Computed values

With RPBE//rev-vdW-DF2, we obtain for the reaction Ir(C2H4)(acac)* → Ir(acac)* + C2H4* on Ir(111) (acac: acetylacetonate) (remark: the barrier may be too low, as DFT didn't follow the whole path) an activation barrier from the adsorbed reactant of 0.93 eV.